[r2SCAN] Mo6TlSe6S2 (R-3): volume per atom = 22 Å³/atom
[r2SCAN] LiPd2GaO6 (P-31m): E_f = -1.1 eV atom⁻¹